| formula | case | theory | remark | result |
|---|---|---|---|---|
| MoI2* + H* → MoI* + HI* on Si-terminated Mo3Si(110) | - | harmonic transition-state theory on rev-vdW-DF2 | this method missed its lab check on barriers; probably too high; only an estimate, as no saddle converged | log10 of the forward rate constant in s⁻¹ (200 °C, per site at unit coverages) -3.5; log10 of the forward rate constant in s⁻¹ (300 °C, per site at unit coverages) -0.2; log10 of the forward rate constant in s⁻¹ (400 °C, per site at unit coverages) 2.1; log10 of the backward rate constant in s⁻¹ (300 °C, per site at unit coverages) 11.4 |
| a-Si3N4 with 4.3 NH2/nm² and 4.3 NH/nm² | reaction N-H* + Ru(tmm)(CO)3 → N-Ru(CO)3(tmm·H)* (Ru(tmm)(CO)3 = tricarbonyl(trimethylenemethane)ruthenium) at a full inhibitor layer of CF3COOH (bound by CF3COOH + NH2* → C2O2F3* + NH3; 3.4 per nm²), 1.16 nm² cell, gas at 10 Pa | transition-state theory on optB88-vdW//r2SCAN+rVV10 | not checked against measurements; from a constrained structure, not a true saddle; its edge-sharing tetrahedra may be unusually reactive; one patch of a glass that a learned potential made; the slab has a lower form; the true top may be higher; with estimated vibrations | log10 of the rate constant of the reaction from the adsorbed state in s⁻¹ (250 °C) -6.9 |
| the gas-phase dissociative electron attachment e⁻ + EtCOMe → CH3CH2CO⁻ + CH3 | parent molecule: 2-butanone | CCSD(T)//ωB97X-D3(BJ) | not checked against measurements | thermochemical threshold energy at 0 K 3.14 eV |
| NH2NH on Rh(111) in the presence of preadsorbed acac (1.9 ligands/nm²) | 1.57 nm² cell, acac: acetylacetonate | optB88-vdW//rev-vdW-DF2 | the same calculation in rev-vdW-DF2 missed its lab check on clean surfaces | formation energy (against NH3(g) and H2(g)) 0.38 eV |
| fluorine-modified amorphous Al2O3 (bare starting surface, 2.7 substitutions/nm², each replacing one O with 2 F) | 1.11 nm² cell | r2SCAN+rVV10 | a rebuilt layer, which a real surface needn't reach; one patch of a glass that a learned potential made; the slab may be too thin | number of broken back bonds in the cell 4 |
| monolayer of MoS2, then modified (added O: 0.7 per nm²) | recoil ejection of O from the surface, kick along the outward normal to the O atom, which has 1 O-S bond to the surface and is outermost, 1.40 nm² cell at 0 K | r2SCAN+rVV10 on r2SCAN geometries | not checked against measurements | frozen-atom removal energy (to take neutral O far away with every atom frozen) 3.43 eV |
| the gas-phase dissociation AlH(OiPr)⁻ → Al(OiPr) + H⁻ | - | ωB97M-V//ωB97X-D3(BJ) | not checked against measurements | dissociation energy at 0 K 1.77 eV |
| IrF* dissociation to Ir* and F* on Ir(111) at a preadsorbed C coverage of 3.9 nm⁻² | 1.03 nm² cell | rev-vdW-DF2 | this method puts whole depositions too far uphill; the search may have missed a lower arrangement of the layer | reaction energy (each species adsorbed separately) 1.37 eV |